DFT results

| compound | symmetry | case | functional | cubic forces at classical thermal displacements percent of harmonic | four phonon percent of heat carrying phonons scattering | tunnelling percent of conductivity |
|---|---|---|---|---|---|---|
| TiRhSn | Cm | calculated at 600 K | r²SCAN | 21 | 7 | 3 |
| Rh2O3(II)-type diindium trioxide | - | calculated at 600 K | r²SCAN | 23 | 7 | 11 |